crystal  system  method  remark  result
amorphous SiBCN with 8 at.% H (Si28B24N54C8H10 model)  reaction B-N + HF → B-F + H-N of one molecule with one B-N bond, at one 1.45 Å bond picked for a low transition state and for a low product, with the attacked B bonded to 3 N, and the leaving N to 1 H and 2 B at angles of 104° and 118° to the bond  r2SCAN+rVV10  the glass is a bond-switching model; this glass's gap and easiest reactions may be those of defects  zero-point correction to the energy of the molecule beside the bond before it reacts (relative to the free gas and the empty glass) 0.07 eV
amorphous SiOCN with 11 at.% H (Si40O40N18C10H14 model)  reaction Si-C + H2O → Si-OH + H-C of one molecule with one Si-C bond, one representative 1.88 Å bond forming angles of 106°, 106° and 129° at C, with 2 O, 1 N and 1 C substituents on the attacked Si and 2 H and 2 Si on the leaving C  r2SCAN+rVV10  the glass is a bond-switching model  zero-point correction to the energy of the molecule beside the bond before it reacts (relative to the free gas and the empty glass) 0.08 eV; zero-point correction to the transition-state energy (relative to the free gas and the empty glass) -0.02 eV; zero-point correction to the reaction energy (from the free gas and the empty glass) 0.16 eV
hydrogenated amorphous silicon carbide (SiC:H) with 42% H (modelled as Si40C44H60)  reaction Si-Si + NH3 → Si-NH2 + H-Si of one molecule with one Si-Si bond, at one 2.39 Å bond picked for a low product, with the attacked Si bonded to 1 H, 2 C and 1 Si, and the leaving Si to 2 C and 2 Si at angles of 95°, 115° and 130° to the bond  r2SCAN+rVV10  the glass is a bond-switching model; other bonds change too  zero-point correction to the energy of the molecule beside the bond before it reacts (relative to the free gas and the empty glass) 0.12 eV; zero-point correction to the transition-state energy (relative to the free gas and the empty glass) -0.04 eV
porous low-k organosilicate glass (SiCOH) with two methyl groups per three Si atoms (simulated as Si27C18O45H54)  reaction Si-CH3 + H2 → Si-H + CH4 of one molecule with one Si-CH3 bond, for one representative 1.83 Å Si–C bond, attacked Si coordinated by 3 O and 1 C, leaving C by 3 H and 1 Si, at 110°, 110° and 112° to the breaking bond  r2SCAN+rVV10  the glass is a bond-switching model  zero-point correction to the energy of the molecule beside the bond before it reacts (relative to the free gas and the empty glass) 0.03 eV; zero-point correction to the reaction energy (from the free gas and the empty glass, with the by-product removed to the gas) 0.19 eV
Si2N2O (amorphous)  reaction Si-O + HBr → Si-Br + H-O of one molecule with one Si-O bond, representative scissile bond of 1.63 Å, attacked Si center bearing 2 O and 2 N, departing O 2-fold coordinated by Si with a bond angle of 135°  r2SCAN+rVV10  a learned potential made the glass  zero-point correction to the energy of the molecule beside the bond before it reacts (relative to the free gas and the empty glass) 0.09 eV; zero-point correction to the reaction energy (from the free gas and the empty glass) 0.15 eV
non-crystalline silicon oxycarbide containing 9 atom % C but no H (simulation cell Si42C10O64)  reaction Si-O + NH3 → Si-NH2 + H-O of one molecule with one Si-O bond, for one 1.67 Å Si–O bond chosen for its low-energy transition state, attacked Si coordinated by 4 O, leaving O by 2 Si, Si–O–Si angle 158°  r2SCAN+rVV10  the glass is a bond-switching model; other bonds change too  zero-point correction to the energy of the molecule beside the bond before it reacts (relative to the free gas and the empty glass) 0.15 eV
normal-density SiO2 continuous random network generated by bond switching  reaction Si-O + HF → Si-F + H-O of one molecule with one Si-O bond, attack at the Si of one SiO4 unit, 1.64 Å bond picked for low final-state energy, leaving O shared by 2 Si with a bridging angle of 143°  r2SCAN+rVV10  the glass is a bond-switching model  zero-point correction to the energy of the molecule beside the bond before it reacts (relative to the free gas and the empty glass) 0.06 eV; zero-point correction to the transition-state energy (relative to the free gas and the empty glass) -0.01 eV; zero-point correction to the reaction energy (from the free gas and the empty glass) 0.11 eV
amorphous SiO2 with one OH group to six Si (modelled as Si36O75H6)  reaction Si-O + H2 → Si-H + H-O of one molecule with one Si-O bond, at one 1.61 Å bond picked as typical, with the attacked Si bonded to 4 O, and the leaving O to 2 Si at an angle of 134° to the bond  r2SCAN+rVV10  the glass is a bond-switching model  zero-point correction to the energy of the molecule beside the bond before it reacts (relative to the free gas and the empty glass) 0.05 eV; zero-point correction to the transition-state energy (relative to the free gas and the empty glass) 0.15 eV; zero-point correction to the reaction energy (from the free gas and the empty glass) 0.25 eV